When Al1 Sb1 Te1 Zn1 [R3m, no. 160] is calculated with r²SCAN, the area of the smallest cell lattice-matched to silicon (001) to within 2% is 74 Å² and the epitaxial strain on Si(001) (best simple match) is 11.5 %. We ran r2SCAN+rVV10 on LiSr2ReN4 (lithium strontium rhenium nitride) [P21/m, no. 11] and found that its area of the smallest cell lattice-matched to silicon (001) to within 2% is 89 Å² and its epitaxial strain on Si(001) (best simple match) is 5.0 %. When Ca1 Hf1 O7 Si2 [C2, no. 5] is calculated with r²SCAN, the area of the smallest cell lattice-matched to silicon (001) to within 2% is 119 Å² and the epitaxial strain on Si(001) (best simple match) is 12.5 %. We ran r²SCAN on osmium disilicide (OsSi2) [Cmce, no. 64] and found that its area of the smallest cell lattice-matched to silicon (001) to within 2% is 133 Å² and its epitaxial strain on Si(001) (best simple match) is 6.4 %.